Calculated properties

[r2SCAN+SOC] BiLaSrBaO₆ (space group P1̄), free carriers (electrons): highest power factor over relaxation time (300 K) = 7.4 ×10¹⁰ W/(m K² s), highest power factor over relaxation time (600 K) = 22 ×10¹⁰ W/(m K² s), highest power factor over relaxation time (900 K) = 36 ×10¹⁰ W/(m K² s)
[r2SCAN] CuNi₃ (space group Pm3̄m): mean on site force constant (Ni) = 153 N/m, mean on site force constant (Cu) = 170 N/m
[r2SCAN+rVV10] Sc₂S₃ (space group P3̄m1), at 300 K: median speed (heat carriers along the best direction) = 2.7 km/s, median lifetime (heat carriers along the best direction) = 8.1 ps
[r2SCAN and r2SCAN+rVV10] HfP₂Se₆ (space group R3): largest Pockels coefficient = 1.27 pm/V, largest n3r = 28.9 pm/V, largest n3r over the permittivity along the field = 2.45 pm/V